DFT results

Within r²SCAN+rVV10, the etch step (*O)3SiF + HBr(g) → (*O)2SiBrF + *OH (HBr breaking the Si-O back bond) on amorphous SiO2 with 4.1 OH per nm² (at the Si that starts bonded to F at 1.58, O at 1.60, O at 1.61 and O at 1.63 Å, whose 1.63 Å bond breaks, 1.45 nm² cell) (remark: one patch of a glass that a learned potential made; one site of one small amorphous model; the reference surface relaxed to a lower form; the surface is metastable, as it has a lower form; charges from the smooth valence density) is found to have a Bader charge Q_B (reacting O, TS) of -1.50 e, a Bader charge Q_B (reacting Si, TS) of 3.13 e, a Bader charge Q_B (reacting Br, TS) of -0.63 e and a Bader charge Q_B (reacting H, TS) of 0.68 e.